DFT results

rev-vdW-DF2 gives the (112̄0) facet of alpha-CTa₂ in P3̄m1 (7.7 Å slab) an E_vac − EF of 3.89 eV.